Computed values

We ran r2SCAN on Ba2(BO3)Cl [P-3m1] and found that its mean atomic volume is 20.0 Å³/atom.
When Ba3Pd8Au [R3m] is calculated with r2SCAN, the mean atomic volume is 20.6 Å³/atom.
When ZrMnP [P21/m] is calculated with r2SCAN, the mean atomic volume is 15.0 Å³/atom.
When Y3Mg2RhPt2Zn [Amm2, no. 38] is calculated with r2SCAN, the mean atomic volume is 20.5 Å³/atom.
When Mg8In5Ga [I-4, no. 82] is calculated with r2SCAN, the mean atomic volume is 23.3 Å³/atom.
We ran r2SCAN+U on V3O5F [P21] and found that its mean atomic volume is 10.2 Å³/atom.
We ran r2SCAN on AgMgO2 [Cmmm] and found that its mean atomic volume is 11.8 Å³/atom.
When C17H15N3 [P-1, no. 2] is calculated with r2SCAN+rVV10, the mean atomic volume is 8.8 Å³/atom.